Simulation summary

C [Fd-3m], Be on C's site next to a vacancy of C, net spin 1 μB at charge -1 and 2 μB at charge -2 by DD-r²SCAN → mass-weighted displacement ΔQ between the charge states (-1/-2) 0.65 amu^½ Å, largest displacement of an atom between the charge states (-1/-2) 0.19 Å
AlSb [F4̄3m], struck Al lattice atom, struck atom bonded to 4 Sb, 11.9 eV transferred, single event, 144 atoms per cell, 0 K, initial momentum ~3° off [110] and 38° off the direction to a bonded atom, Al lying 4.4 Å downrange at a lateral offset of 0.2 Å by RPBE on r²SCAN geometries (remark: not checked against measurements) → energy stored in the relaxed damage 2.25 eV